DFT results

At the r2SCAN+U level, Al2VO5 (aluminum vanadium oxide) (space group Cmcm, #63) shows a m_e* of 2.50 m_e. At the r2SCAN+rVV10 level, HoAgTe2 (space group P-421m) shows a m_e* of 0.48 m_e. At the r²SCAN level, Na6H5Cl (space group C2/m, #12) shows a m_e* of 0.73 m_e. According to r2SCAN+rVV10, BaUS3 (barium uranium sulfide) (space group Imma, #74) has a m_e* of 1.80 m_e.